## HgGeS (P3m1)
DFT (r2SCAN) results
remark: signs depend on the cell's orientation
SHG tensor component d22: -61.3 pm/V
SHG tensor component d31: 5.18 pm/V
SHG tensor component d33: -4.33 pm/V

## In2CuPS2 (I-4m2), at 600 kelvin
DFT (r2SCAN) results
κL: 3.3 W m⁻¹ K⁻¹
kL (no isotope scattering): 3.3 W m⁻¹ K⁻¹
lattice thermal conductivity at a crystallite size of 100 nm: 2.0 W m⁻¹ K⁻¹
lattice thermal diffusivity (D_lat): 1.9 mm²/s
constant-volume heat capacity: 1.78 MJ/(m³ K)
heat-capacity-weighted mean anharmonic linewidth relative to frequency (%): 5.0

## CrMnY2O6 (P2_1/c)
r2SCAN+U results
cv at 298 K: 0.506 J/g·K

## CoAgO2 (P6_3/mmc), at 300 kelvin
r2SCAN+U results
lattice thermal conductivity κL in the a direction: 98 W m⁻¹ K⁻¹
κ_lat (b axis): 98 W m⁻¹ K⁻¹
c-axis lattice thermal conductivity: 46 W m⁻¹ K⁻¹